DFT results

1. amorphous InGaZnO4, O atom (of a hydroxyl; neighbours Zn at 1.98 Å (which has 5 O), Zn at 2.14 Å (5 O), In at 2.36 Å (6 O); H at 0.967 Å; 0.97 Å from the defect) at interstitial H (charge -1; as a hydroxyl; nearest metals Zn at 2.5 Å, Zn at 2.5 Å, Ga at 2.7 Å, In at 2.9 Å and Ga at 3.0 Å): LAK on r²SCAN geometries (remark: such values missed their lab check; a learned potential made the glass; it may ionize in a larger cell; metals trap two of the electrons, and in HSE06 such forms are almost never as stable as charge +1) ¹⁷O quadrupole coupling constant (C_Q) -6.74 MHz, η_Q 0.23